{"formula": "211 MAX phase AlNb₂C", "case": "Sn substitutional on Al (SnAl), site fraction 1/8", "xc": "DFT (PBEsol)", "substitution energy [eV]": 0.13}
{"formula": "triclinic Ga₃AlAg₄Te₈", "sg": "#1", "xc": "r2SCAN meta-GGA", "mixing energy relative to AgGaTe₂ and AgAlTe₂ in the P21/c structure [meV atom⁻¹]": 0.658}
{"formula": "monoclinic Sn₂Zn₂KRb₃", "sg": "#6", "case": "Sr substitutional on Rb (SrRb) (site 3 of 3), site fraction 1/12", "xc": "HSE06 hybrid DFT", "calculated largest spacing between adjacent energy levels near the Fermi level [eV]": 0.608, "calculated HOMO-LUMO energy gap ΔE_HL [eV]": 0.000}
{"formula": "Fr2PdBr6", "sg": "Fm-3m", "case": "Cu substituting for Pd, 1 in 4", "xc": "DFT (PBEsol)", "remark": "doubtful: the moment doesn't fit the electron count, so bands are partly filled on this k-mesh", "calculated HOMO-LUMO energy gap ΔE_HL [eV]": 0.000}